Simulation summary

transition-state theory on r²SCAN+rVV10 (no better than guessing on published processes) predicts that the initial uptake of (cyclopentadienyl)trimethoxohafnium after the inhibitor acetylacetone (enol) (100 Pa; a full layer wherever it stays) on clean W(110) surface versus an a-SiO₂ surface with 4.1 OH groups per nm² (precursor gas at 10 Pa) (remark: this method missed its lab check on sticking probabilities; first steps on ideal surfaces, not a film's selectivity; one patch of a glass that a learned potential made; the slab has a lower form; this approach missed its lab check on selectivity; uptake on W(110) is rough) has a log10 of the uptake rate on W(110) over that on SiO2 (150 °C) of -17.8, a log10 of the uptake rate on W(110) over that on SiO2 (250 °C) of -16.6 and a log10 of the uptake rate on W(110) over that on SiO2 (350 °C) of -15.2.